Computed values

Calculations on hexagonal diamond silicon [P6_3/mmc] (+2% (11-20) biaxial strain) with GW (G0W0@r2SCAN) yield a calculated lowest direct bandgap of 1.668 eV. Measurements on unstrained Si (phase not stated) find a smallest direct gap of 3.4 eV (4.2 K, at Γ point).